We ran r2SCAN+rVV10 on Ca-substituted polar orthorhombic ZrO<sub>2</sub> with Ca on 3.12% of cation sites and 1.56% of the O sites vacant to compensate it ((111) film, equibiaxial strain +3%, one SQS realization, cell contents Zr<sub>31</sub>CaO<sub>63</sub>) and found that its mean BEC of Ca is 2.53 e, its mean BEC of Zr is 5.34 e and its mean BEC of O is -2.67 e.